tetragonal Nb4MoSi3 in I4/mcm
functional: r²SCAN
field gradient Vzz (Nb): -0.99 ×10²¹ V/m²
field gradient's asymmetry (Nb): 0.47
quadrupole coupling size (Nb): 7.63 MHz
highest NQR line (Nb): 1.25 MHz
field gradient Vzz (Mo): -4.61 ×10²¹ V/m²
field gradient's asymmetry (Mo): 0.00

trigonal Ba3Cu2Zn2Sb4 in P-3m1
functional: r2SCAN+rVV10
reflectance (450 nm): 39 %
reflectance (550 nm): 43 %
reflectance (633 nm): 48 %
reflectance (650 nm): 48 %

CsRbAs2P in Fmmm
functional: r2SCAN+rVV10
quadrupole coupling size (Rb): 11.4 MHz
highest NQR line (Rb): 5.72 MHz
field gradient Vzz (As): -19.7 ×10²¹ V/m²
field gradient's asymmetry (As): 0.63
quadrupole coupling size (As): 148 MHz
highest NQR line (As): 78.8 MHz

orthorhombic CeAuAl in Pnma
functional: r²SCAN
remark: metallic, and in good metals electrons carry most of the heat
bulk over shear modulus: 2.46
longitudinal sound speed: 3.61 km/s
transverse sound speed: 1.86 km/s
mean sound speed: 2.08 km/s
Debye temperature: 219 K
minimum lattice thermal conductivity: 0.51 W/(m K)